Within hybrid DFT (HSE06), triclinic vanadium telluride (V<sub>9</sub>Te<sub>8</sub>) (P1) (remark: doubtful: the cells may differ in a second way, such as a distortion that only some of them made, so their differences needn't come from the stated change) is found to have an electronic DOS in a window of about ±0.4 eV centered on the Fermi energy of 0.421 states/eV per atom.

Within hybrid DFT (HSE06), substitutional Pb on the Ga site (Pb<sub>Ga</sub>) (12-fold site) in hexagonal intermetallic LaCu<sub>4</sub>Ga<sub>6</sub> (P-6m2) (substitution level 1/18) is found to have an electronic DOS in a window of about ±0.4 eV centered on the Fermi energy of 0.285 states/eV per atom.

Within HSE06+D3(BJ), neutral O at an interstitial site (O<sub>i</sub>) in trigonal platinum titanium niobium sulfide (PtTiNb<sub>2</sub>S<sub>8</sub>) (P3m1) (supercell size: 36 atoms) is found to have an electronic DOS in a window of about ±0.4 eV centered on the Fermi energy of 0.288 states/eV per atom.

Within DFT-PBEsol, substitutional Pd on the Ti site (Pd<sub>Ti</sub>) in β-Ti<sub>3</sub>Au (substitution level 1/24) is found to have an electronic DOS in a window of about ±0.4 eV centered on the Fermi energy of 1.035 states/eV per atom.

Within vdW-DF-cx, substitutional Pt on the Ir site (Pt<sub>Ir</sub>) in tetragonal calcium zirconium iridium silicide (CaZrIr<sub>4</sub>Si<sub>4</sub>) (P4/mmm) (substitution level 1/12) is found to have an electronic DOS in a window of about ±0.4 eV centered on the Fermi energy of 0.317 states/eV per atom.

Within optPBE-vdW, substitutional Ni on the Co site (Ni<sub>Co</sub>) (site 1 of 3) in rhombohedral intermetallic Co<sub>6</sub>Pd (R-3m) (with 4.17% nickel) is found to have an electronic DOS in a window of about ±0.4 eV centered on the Fermi energy of 1.130 states/eV per atom, a spin polarisation in the vicinity of the Fermi level of -68.20 %, a total spin magnetic moment of the cell of 40.17 μB and a maximum spin magnetic moment on a single atom of 1.741 μB.

A neutral vacant B site (Vac<sub>B</sub>) in tetragonal titanium iridium boride (Ti<sub>2</sub>Ir<sub>6</sub>B) (P4/mmm) (supercell size: 36 atoms) was studied in HSE03, where its electronic DOS in a window of about ±0.4 eV centered on the Fermi energy equals 0.279 states/eV per atom.

Substitutional Al on the Si site (Al<sub>Si</sub>) (6-fold site) in rhombohedral titanium cobalt silicide (TiCoSi<sub>4</sub>) (R-3m) (substitution level 1/16) was studied in DFT (LDA), where its electronic DOS in a window of about ±0.4 eV centered on the Fermi energy equals 0.371 states/eV per atom.